Task: estimate the rev-vdW-DF2 result for CHOH adsorbed on Mo(110) precovered with 10.7 O per nm² (1.12 nm² cell) (remark: this method missed its lab check on clean surfaces; an adsorbed state may be short-lived; the layer has a lower arrangement that the search missed).
Answer: adsorption energy difference from the bare surface (positive if weaker) 0.21 eV

Task: estimate the r2SCAN+rVV10//rev-vdW-DF2 result for adsorbed CH2CH2OH on a ruthenium (0001) surface already covered with 1.3 ethylbenzene molecules per square nanometer (1.59 nm² cell, PhEt: ethylbenzene) (remark: the same calculation in rev-vdW-DF2 missed its lab check on clean surfaces; the clean surface's cell may differ in width).
Answer: adsorption energy difference from the bare surface (positive if weaker) 0.32 eV